Computed values

GeSSe (P21/c), sheet, 1 layer / HSE06+D3 / electron affinity: 3.33 eV
Hf5Zr2C3N4 (Cm), S substituting for N (site 3 of 4), 1 in 12 / r2SCAN / density of states within about 0.4 eV of the Fermi level: 0.243 states/eV per atom